| Formula | Symmetry | Case | Method | B0 [GPa] | expt. |
|---|---|---|---|---|---|
| CdMgO5Zn3 | R3m | - | SevenNet-l3i5+D3(BJ) (machine-learned potential) | 127 | - |
| GeMgN2 | R3m | - | MACE-MPA-0+D3(BJ) (machine-learned potential) | 131 | - |
| Fe2PdNi | Pmm2 | - | PET-OMat-S (machine-learned potential) | 151 | - |
| Ag2HgSnSe4 | I-42m | - | MACE-MPA-0 (machine-learned potential) | 40 | - |
| NaPb | Pm-3m | - | GGA-PBEsol | 27 | - |
| LiSc | Pm-3m | - | GGA-PBEsol | 38 | - |
| Ba2MnO6Zr | P4/mmm | - | PET-OMat-S (machine-learned potential) | 133 | - |
| AlGaO6Sc2 | R3 | - | SevenNet-l3i5 (machine-learned potential) | 176 | - |
| Bi3Sb | Pm | - | LDA | 41 | - |
| Zr2Tl3Al3 | P-4m2 | - | PET-OMAD-S (machine-learned potential) | 83 | - |
| AuRb | Pm-3m | in the CsAu lattice | r²SCAN | 8 | - |
| B2 InTe | - | - | LDA | 49 | bulk modulus = 90.2 GPa (8-coordinate, high-pressure phase) |
| Ba2LaNbO6 | C2/m | - | PBE+D3(BJ) | 124 | - |
| zinc-blende CdO | - | - | GGA-PBEsol | 105 | CdO (Fm-3m): bulk modulus = 140 GPa |
| Ge3Hf3Ti2 | P6_3/mcm | - | PET-OMat-S (machine-learned potential) | 131 | - |
| B4LaNi3O12 | R32 | - | SevenNet-0 (machine-learned potential) | 94 | - |